Simulation summary

ωB97M-V/SMD//B3LYP-D4 gives the conversion of HCl and Si(OH)(NHSiH3)3 to SiH3(NH2) and SiCl(OH)(NHSiH3)2 in an aqueous medium (1 M in pure H2O, no dissociation, no explicit solvent waters) (remark: checked against only a few measurements) a Gibbs energy of reaction at 25 °C of -30.8 kJ/mol and an electronic energy of reaction of -28.3 kJ/mol.